First-principles data

| formula | symmetry | functional | result |
|---|---|---|---|
| YRh6B4 | P-6m2 | r²SCAN | calculated band-gap energy 0.00 eV |
| SrRb2Sb2O7 | I4/mmm | r²SCAN | formation enthalpy -1.99 eV per atom |
| NaGeBr3 | R-3 | DD-r2SCANH with spin-orbit coupling | energy by which the lowest direct gap exceeds the band gap with the DD-r2SCANH functional 0.00 eV |
| Cs2RbLuF6 | P21/c | r²SCAN | formation enthalpy -3.56 eV per atom |